Simulation summary

α-quartz SiO2, S at the O position complexed with the Cu interstitial, in the q = +1 charge state; DFT-r2SCAN; Bader charge of one O atom 3.9 Å from the defect center: -1.63 e; Bader charge of one Si atom 4.0 Å from the defect center: 3.26 e
amorphous Al2O3 with 7.2 OH per nm², surface O atom (bonded to 3 Al; accepting an H bond from O; 2.9 Å below the adsorbate-free surface's top heavy atom) beside intact adsorbed SiH2, coverage 0.90 per nm²; r2SCAN on r2SCAN+rVV10 geometries (remark: one small patch, and a learned potential made the glass; the surface is metastable, as it has a lower form; at best metastable, as a reacted form is lower; a bond of the surface opens); Bader atomic charge q(O) in the electronic ground state: -1.64 e; Q_Bader of O (final state, incl. core-hole charge): -0.95 e
bare (-111) surface of monoclinic HfO2, O atom (bonded to N, and to Hf of the surface) of intact adsorbed N2O, adsorption density 0.76 nm⁻²; r2SCAN on r2SCAN+rVV10 geometries (remark: less sure, as electrons probably drifted into a level that the hole pulls down); Q_Bader of O (final state, incl. core-hole charge): -0.27 e; adsorbate's uptake of Bader electrons in response to core ionisation (overstates the charge transfer): 0.18